Computed values

Crystal	Symmetry	Case	Theory	Remark	Result
magnesium-doped CuAlO2 with a dopant concentration of 10^20.53 cm⁻³, annealed at 410 °C after growth at 410 °C, an anion share of 0.62, a copper share of 1 and a hydrogen partial pressure of 10^−1 bar	-	-	our DFT code (r2SCAN)	hydrogen from H2 or its compound with the anion, whichever gives it the lower chemical potential	supersaturation (μ − μ_sat) -0.402 eV
NaBaAl4O6N	#186	-	r2SCAN	-	enthalpy of formation -2.90 eV per atom
LaAlF6	#148	compare: mixture	BEEF-vdW	-	BEEF-vdW formation energy -3.909 eV per atom; BEEF-vdW ensemble standard deviation of the formation energy 0.300 eV per atom; uncertainty in the energy above the competing-phase mixture 13 meV/atom; ensemble fraction with E < E(competing-phase mixture) 0.0 %
ThCu5Sb	#11	-	r2SCAN	-	enthalpy of formation -0.19 eV per atom
SiO2: α-quartz with 2 H added, in charge state +2, structure 6896d6	-	-	our DFT code (PBEsol)	-	energy relative to the starting structure 0.05 eV
Ir2Si(013) surface	#62	-	r2SCAN	-	surface energy 2.13 J m-2
TlCl(010) surface	#63	-	HSE06, with the vacuum from r2SCAN+rVV10	-	HSE06 ionization potential 5.58 eV; E_vac − E_CBM (HSE06, most stable face) 2.57 eV
Pd3TlH	#221	-	r2SCAN	-	volume 13.7 A^3/atom
K4Na5Lu9O18	#12	-	HSE06	-	calculated bandgap 5.37 eV
fluorite-type BiO2(111) surface	-	-	PBE	perhaps lowered by a distortion	surface energy 0.31 J m-2
AlBO3	#14	H interstitial defect (H_i)	r2SCAN	-	H–host binding energy for a single guest atom -3.67 eV; V(host + one H atom) − V(host) 3.0 Å³; H-induced change in net cell magnetic moment (one atom added) 1 Bohr magnetons
BaRh4Al2As2(001) surface	#139	-	r2SCAN	-	surface energy 0.62 J m-2
Sm3Co2In4	P-6	-	r2SCAN	-	crystallographic density Dx 8.35 g/cm^3; decomposition energy ΔEd (compound minus competing phases) 83 meV/atom; total DOS at the Fermi energy 0.28 per eV per atom
H2N–Si(O)(O)–NH–Si(O)–OH dimers	-	-	VASP (PBE, initial state)	-	O 1s binding energy shift -0.48 eV; Si 2p CLS (right atom) 0.63 eV
AcSi2	P6/mmm	-	PBE	-	volume 23.7 A^3/atom
W2Os2Pt	#63	-	PBEsol	-	volume 14.7 A^3/atom